Computed values

2H-AlN, point defect Ge$_\text{N}$, in its lowest form at each charge / HSE06 (remark: not checked against measurements) / min eig(P$_{ij}$), elastic dipole tensor, q = -1, E$_{F}$ − E$_{VBM}$ = 0 (positive for expansion) 19.0 eV / middle eigenvalue of the elastic dipole tensor, charge state -1, E$_{F}$ at the valence band maximum (positive for lattice expansion) 31.1 eV / largest principal elastic dipole component, q = -1, Fermi level referenced to and set at the VBM (positive sign for lattice dilation) 31.1 eV